DFT results

formula & system & theory & remark & net spin moment inside the atomic spheres of the HF at 14.8 fs [μ_B] & net spin moment inside the atomic spheres of the HF at 29.8 fs [μ_B] & net spin moment inside the atomic spheres of the HF at 47.8 fs [μ_B] & net spin moment inside the atomic spheres of the HF at 65.8 fs [μ_B] & net spin moment inside the atomic spheres of the HF at 86.8 fs [μ_B] & net spin moment inside the atomic spheres of the HF at 110.8 fs [μ_B] \\
\hline
bare p(2×2) buckled-dimer (100) surface of germanium modified by adding 6.3 HF per square nanometer & recoil ejection of HF from the surface, 1.415 eV recoil of HF as a whole along the outward surface normal, no covalent bonds to the surface, F outermost, 1.28 nm² cell, 0 K, single trajectory & r2SCAN molecular dynamics & may be off, as the trajectory didn't conserve energy well & 0.00 & 0.00 & 0.00 & 0.00 & 0.00 & 0.00 \\